Simulation summary

At the transition-state theory on optB88-vdW//r²SCAN+rVV10 (no better than guessing on published processes) level, the initial uptake of tricarbonyl(trimethylenemethane)ruthenium after the inhibitor 2,2,6,6-tetramethyl-3,5-heptanedione (enol) (100 Pa; a layer with a one-molecule gap in each cell wherever it stays) on clean Ru(0001) vs. methylated amorphous SiO2 as a proxy for SiOCH, with Si-CH3 and OH densities of 2.8 and 1.4 nm⁻² (precursor partial pressure 10 Pa) (remark: r2SCAN+rVV10 missed its lab check on sticking probabilities; first steps on ideal surfaces, not a film's selectivity; one patch of a glass that a learned potential made; the limits are for a further step that takes 1 s or no time; the slab may have a lower form; this approach missed its lab check on selectivity; uptake on Ru(0001) is rough; uptake on SiOCH may be too low) shows a lower limit of log10 of the uptake rate on Ru(0001) over that on SiOCH (250 °C) of 7.5, a lower limit of log10 of the uptake rate on Ru(0001) over that on SiOCH (350 °C) of 7.0, a upper limit of log10 of the uptake rate on Ru(0001) over that on SiOCH (250 °C) of 9.1 and a upper limit of log10 of the uptake rate on Ru(0001) over that on SiOCH (350 °C) of 10.5.